Computed values

Ti on Si's site near the interface of pseudomorphic Si0.75Ge0.25 on Si(001), 2.1 Å inside the Si0.75Ge0.25 layer from interface no. 1, 4-fold Si coordination by HSE06 (remark: one site in one model; shallow levels aren't counted) -> stable charge with the Fermi level at the VBM of Si0.75Ge0.25 0.00 e, stable charge with the Fermi level at the CBM of Si0.75Ge0.25 -1 e